First-principles data

## SiH3SiH2SiH2 adsorbed on Ni-terminated δ-Ni2Si(100) (axes b < a < c) precovered with 5.7 Cl per nm², 1.05 nm² cell
rev-vdW-DF2 results
remark: an adsorbate has partly split
shortest bond from adsorbate Si to surface Ni: 2.20 Å
shortest bond from adsorbate Si to surface Si: 2.49 Å
shortest bond from adsorbate H to surface Ni: 1.61 Å
longest Si-H bond length within the adsorbate: 1.65 Å
longest Si-Si bond length within the adsorbate: 2.67 Å